Calculated properties

We ran EV93 on CsK2Br3 in #164 and found that its electron effective mass is 0.42 electron masses.

We ran DFT (r2SCAN) on Mg4Pd2GaAl in #187 and found that its lattice constant a is 4.383 Å, its lattice constant c is 8.643 Å, its density is 4.697 g/cm³, its mean distance to the nearest neighbour is 2.703 Å and its shortest distance between two atoms is 2.531 Å.

We ran hybrid DFT (HSE06) on the Y8IrZn2(110) surface in #12 (d_slab = 14.5 Å) and found that its calculated band gap is 0.00 eV.

We ran WC on Cd substituting for Pd in PdAuAgIn in I-4m2 (12.5% Cd) and found that its density of states within about 0.4 eV of the Fermi level is 0.340 states/eV per atom.